Calculated properties

With vdW-DF-C09, we obtain for MoTa5N6 (P-6m2, #187) (+2.4% equibiaxial strain in (0001), other strain components zero) a theoretical band gap of 0.0 eV.
Calculations on a 2D slab of CdI2 (cadmium iodide) with HSE06@PBE yield a theoretical band gap of 3.4 eV.